Computed values

eta-uranium trioxide
functional: r2SCAN
electron effective mass for density of states calculations: 32 m₀
conduction-band effective DOS at 300 K: 4.5e+21 cm^-3
spacing of the two lowest CBs: 0.00 eV
effective mass (holes): 2.4 m₀
DOS effective mass m*_DOS (holes): 4.2 m₀
valence band effective density of states N_v at 300 K: 2.2e+20 cm^-3

UGaInCl6 (P-31c, trigonal)
functional: r2SCAN+U
electron effective mass for density of states calculations: 14 m₀
conduction-band effective DOS at 300 K: 1.3e+21 cm^-3
energy distance to the next-lowest conduction band with the same spin orientation: 0.00 eV
opposite-spin CB edge relative to the overall CB minimum: 0.92 eV
effective mass (holes): 1.1 m₀
DOS effective mass m*_DOS (holes): 0.72 m₀

ZrCuRbSe3 (P21/m, monoclinic)
functional: r2SCAN+rVV10
electron effective mass for density of states calculations: 1.3 m₀
conduction-band effective DOS at 300 K: 3.8e+19 cm^-3
spacing of the two lowest CBs: 0.16 eV
effective mass (holes): 0.86 m₀
DOS effective mass m*_DOS (holes): 1.8 m₀
valence band effective density of states N_v at 300 K: 6.1e+19 cm^-3

WHfScO6 (P42nm, tetragonal)
functional: r2SCAN+U
electron effective mass for density of states calculations: 4.0 m₀
conduction-band effective DOS at 300 K: 2e+20 cm^-3
energy distance to the next-lowest conduction band with the same spin orientation: 0.00 eV
effective mass (holes): 16 m₀
DOS effective mass m*_DOS (holes): 15 m₀
valence band effective density of states N_v at 300 K: 1.5e+21 cm^-3

SnGaRbF6 (P3, trigonal)
functional: r2SCAN
electron effective mass for density of states calculations: 2.1 m₀
conduction-band effective DOS at 300 K: 7.7e+19 cm^-3
spacing of the two lowest CBs: 1.11 eV
effective mass (holes): 2.6 m₀
DOS effective mass m*_DOS (holes): 5.4 m₀
valence band effective density of states N_v at 300 K: 3.1e+20 cm^-3

BaSnF6 (R-3)
functional: r2SCAN
electron effective mass for density of states calculations: 0.65 m₀
conduction-band effective DOS at 300 K: 1.3e+19 cm^-3
spacing of the two lowest CBs: 4.19 eV
effective mass (holes): 16 m₀
DOS effective mass m*_DOS (holes): 29 m₀
valence band effective density of states N_v at 300 K: 3.8e+21 cm^-3

Rb4OIBr (Cmcm, orthorhombic)
functional: r2SCAN+rVV10
electron effective mass for density of states calculations: 0.38 m₀
conduction-band effective DOS at 300 K: 5.9e+18 cm^-3
spacing of the two lowest CBs: 1.28 eV
effective mass (holes): 1.5 m₀
DOS effective mass m*_DOS (holes): 5.8 m₀
valence band effective density of states N_v at 300 K: 3.5e+20 cm^-3

Mn2BiTlO6 (R3, rhombohedral)
functional: r2SCAN+U
electron effective mass for density of states calculations: 0.77 m₀
conduction-band effective DOS at 300 K: 1.7e+19 cm^-3
energy distance to the next-lowest conduction band with the same spin orientation: 1.36 eV
opposite-spin CB edge relative to the overall CB minimum: 0.03 eV
effective mass (holes): 0.56 m₀
DOS effective mass m*_DOS (holes): 1.7 m₀

nickel gallate (R3m, rhombohedral)
functional: r2SCAN+U
electron effective mass for density of states calculations: 0.28 m₀
conduction-band effective DOS at 300 K: 3.7e+18 cm^-3
energy distance to the next-lowest conduction band with the same spin orientation: 1.29 eV
effective mass (holes): 6.2 m₀
DOS effective mass m*_DOS (holes): 11 m₀
valence band effective density of states N_v at 300 K: 8.9e+20 cm^-3

Rb3PuAs2O8 (C2/m, monoclinic)
functional: r2SCAN
electron effective mass for density of states calculations: 22 m₀
conduction-band effective DOS at 300 K: 2.5e+21 cm^-3
energy distance to the next-lowest conduction band with the same spin orientation: 0.02 eV
DOS effective mass m*_DOS (holes): 21 m₀
valence band effective density of states N_v at 300 K: 2.4e+21 cm^-3
splitting between the top valence band and the next same-spin band: 0.16 eV

Cu3P4S3Br3 (Pnma, orthorhombic)
functional: r2SCAN
electron effective mass for density of states calculations: 4.8 m₀
conduction-band effective DOS at 300 K: 2.6e+20 cm^-3
spacing of the two lowest CBs: 0.00 eV
effective mass (holes): 1.3 m₀
DOS effective mass m*_DOS (holes): 1.3 m₀
valence band effective density of states N_v at 300 K: 3.8e+19 cm^-3

MoO2(TeO3) (Cc)
functional: r2SCAN
electron effective mass for density of states calculations: 4.3 m₀
conduction-band effective DOS at 300 K: 2.2e+20 cm^-3
spacing of the two lowest CBs: 0.27 eV
effective mass (holes): 1.6 m₀
DOS effective mass m*_DOS (holes): 2.2 m₀
valence band effective density of states N_v at 300 K: 8.4e+19 cm^-3

K5CuAs2 (R-3m)
functional: r2SCAN+rVV10
electron effective mass for density of states calculations: 0.24 m₀
conduction-band effective DOS at 300 K: 3e+18 cm^-3
spacing of the two lowest CBs: 1.68 eV
effective mass (holes): 3.8 m₀
DOS effective mass m*_DOS (holes): 13 m₀
valence band effective density of states N_v at 300 K: 1.2e+21 cm^-3

Sn2UK3Te6 (C2/m, monoclinic)
functional: r2SCAN+rVV10
electron effective mass for density of states calculations: 4.2 m₀
conduction-band effective DOS at 300 K: 2.2e+20 cm^-3
energy distance to the next-lowest conduction band with the same spin orientation: 0.01 eV
effective mass (holes): 1.0 m₀
DOS effective mass m*_DOS (holes): 2.4 m₀
valence band effective density of states N_v at 300 K: 9.2e+19 cm^-3

Sn2GeS4 (P21/m, monoclinic)
functional: r2SCAN+rVV10
electron effective mass for density of states calculations: 0.77 m₀
conduction-band effective DOS at 300 K: 1.7e+19 cm^-3
spacing of the two lowest CBs: 0.55 eV
effective mass (holes): 0.59 m₀
DOS effective mass m*_DOS (holes): 0.97 m₀
valence band effective density of states N_v at 300 K: 2.4e+19 cm^-3

Sm(CN2)Cl (P21/m)
functional: r2SCAN
electron effective mass for density of states calculations: 1.5 m₀
conduction-band effective DOS at 300 K: 4.6e+19 cm^-3
spacing of the two lowest CBs: 0.69 eV
effective mass (holes): 3.0 m₀
DOS effective mass m*_DOS (holes): 6.0 m₀
valence band effective density of states N_v at 300 K: 3.7e+20 cm^-3

LiKIBr (P3m1, trigonal)
functional: r2SCAN+rVV10
electron effective mass for density of states calculations: 0.38 m₀
conduction-band effective DOS at 300 K: 5.8e+18 cm^-3
spacing of the two lowest CBs: 1.30 eV
effective mass (holes): 2.9 m₀
DOS effective mass m*_DOS (holes): 4.8 m₀
valence band effective density of states N_v at 300 K: 2.7e+20 cm^-3

BaSr3Sn4O12 (Pm)
functional: r2SCAN
electron effective mass for density of states calculations: 0.33 m₀
conduction-band effective DOS at 300 K: 4.7e+18 cm^-3
spacing of the two lowest CBs: 3.05 eV
effective mass (holes): 2.2 m₀
DOS effective mass m*_DOS (holes): 4.0 m₀
valence band effective density of states N_v at 300 K: 2e+20 cm^-3

KBaNbSe4 (P21/m)
functional: r2SCAN+rVV10
electron effective mass for density of states calculations: 1.5 m₀
conduction-band effective DOS at 300 K: 4.6e+19 cm^-3
spacing of the two lowest CBs: 0.27 eV
effective mass (holes): 1.1 m₀
DOS effective mass m*_DOS (holes): 3.1 m₀
valence band effective density of states N_v at 300 K: 1.4e+20 cm^-3

Ca(SH)2 (P-3m1)
functional: r2SCAN+rVV10
electron effective mass for density of states calculations: 1.6 m₀
conduction-band effective DOS at 300 K: 5e+19 cm^-3
spacing of the two lowest CBs: 1.76 eV
effective mass (holes): 1.3 m₀
DOS effective mass m*_DOS (holes): 2.7 m₀
valence band effective density of states N_v at 300 K: 1.1e+20 cm^-3

Zn3GeTe2F6 (C2, monoclinic)
functional: r2SCAN
electron effective mass for density of states calculations: 0.23 m₀
conduction-band effective DOS at 300 K: 2.7e+18 cm^-3
spacing of the two lowest CBs: 0.95 eV
effective mass (holes): 0.57 m₀
DOS effective mass m*_DOS (holes): 2.1 m₀
valence band effective density of states N_v at 300 K: 7.7e+19 cm^-3

KAgPuS3 (Cmcm)
functional: r2SCAN+rVV10
electron effective mass for density of states calculations: 6.4 m₀
conduction-band effective DOS at 300 K: 4.1e+20 cm^-3
energy distance to the next-lowest conduction band with the same spin orientation: 0.00 eV
effective mass (holes): 1.7 m₀
DOS effective mass m*_DOS (holes): 2.8 m₀
valence band effective density of states N_v at 300 K: 1.2e+20 cm^-3

ULi7S6 (R3, rhombohedral)
functional: r2SCAN
electron effective mass for density of states calculations: 16 m₀
conduction-band effective DOS at 300 K: 1.6e+21 cm^-3
energy distance to the next-lowest conduction band with the same spin orientation: 0.02 eV
DOS effective mass m*_DOS (holes): 27 m₀
valence band effective density of states N_v at 300 K: 3.6e+21 cm^-3
splitting between the top valence band and the next same-spin band: 0.60 eV

AlSrSi5O2N7 (P1, triclinic)
functional: r2SCAN
electron effective mass for density of states calculations: 0.47 m₀
conduction-band effective DOS at 300 K: 8.1e+18 cm^-3
spacing of the two lowest CBs: 1.17 eV
effective mass (holes): 2.1 m₀
DOS effective mass m*_DOS (holes): 2.3 m₀
valence band effective density of states N_v at 300 K: 8.9e+19 cm^-3

AgPSe2 (P212121, orthorhombic)
functional: r2SCAN+rVV10
electron effective mass for density of states calculations: 1.8 m₀
conduction-band effective DOS at 300 K: 6.2e+19 cm^-3
spacing of the two lowest CBs: 0.00 eV
effective mass (holes): 0.63 m₀
DOS effective mass m*_DOS (holes): 1.2 m₀
valence band effective density of states N_v at 300 K: 3.4e+19 cm^-3

SrZnAsO5H (P212121, orthorhombic)
functional: r2SCAN
electron effective mass for density of states calculations: 0.41 m₀
conduction-band effective DOS at 300 K: 6.6e+18 cm^-3
spacing of the two lowest CBs: 1.40 eV
effective mass (holes): 2.3 m₀
DOS effective mass m*_DOS (holes): 3.5 m₀
valence band effective density of states N_v at 300 K: 1.6e+20 cm^-3

SnAg2Se3 (Cmc21, orthorhombic)
functional: r2SCAN+rVV10
electron effective mass for density of states calculations: 0.050 m₀
conduction-band effective DOS at 300 K: 2.8e+17 cm^-3
spacing of the two lowest CBs: 1.05 eV
effective mass (holes): 1.2 m₀
DOS effective mass m*_DOS (holes): 2.8 m₀
valence band effective density of states N_v at 300 K: 1.2e+20 cm^-3

Ac2O2S (P-3m1)
functional: r2SCAN
electron effective mass for density of states calculations: 0.46 m₀
conduction-band effective DOS at 300 K: 7.9e+18 cm^-3
spacing of the two lowest CBs: 1.56 eV
effective mass (holes): 2.6 m₀
DOS effective mass m*_DOS (holes): 4.8 m₀
valence band effective density of states N_v at 300 K: 2.6e+20 cm^-3

Cu3La8O16 (P-1, triclinic)
functional: r2SCAN
electron effective mass for density of states calculations: 5.8 m₀
conduction-band effective DOS at 300 K: 3.5e+20 cm^-3
energy distance to the next-lowest conduction band with the same spin orientation: 0.00 eV
effective mass (holes): 2.2 m₀
DOS effective mass m*_DOS (holes): 1.9 m₀
valence band effective density of states N_v at 300 K: 6.7e+19 cm^-3

FeBiBa2Se5 (Pnma, orthorhombic)
functional: r2SCAN+rVV10
electron effective mass for density of states calculations: 3.2 m₀
conduction-band effective DOS at 300 K: 1.4e+20 cm^-3
energy distance to the next-lowest conduction band with the same spin orientation: 0.00 eV
effective mass (holes): 10 m₀
DOS effective mass m*_DOS (holes): 8.3 m₀
valence band effective density of states N_v at 300 K: 6e+20 cm^-3

ZnNaHSe (R-3m, rhombohedral)
functional: r2SCAN
electron effective mass for density of states calculations: 0.23 m₀
conduction-band effective DOS at 300 K: 2.8e+18 cm^-3
spacing of the two lowest CBs: 0.53 eV
effective mass (holes): 0.71 m₀
DOS effective mass m*_DOS (holes): 1.1 m₀
valence band effective density of states N_v at 300 K: 2.9e+19 cm^-3

SrAg2ScF8 (P-1)
functional: r2SCAN
electron effective mass for density of states calculations: 5.2 m₀
conduction-band effective DOS at 300 K: 2.9e+20 cm^-3
energy distance to the next-lowest conduction band with the same spin orientation: 4.02 eV
effective mass (holes): 5.6 m₀
DOS effective mass m*_DOS (holes): 8.8 m₀
valence band effective density of states N_v at 300 K: 6.5e+20 cm^-3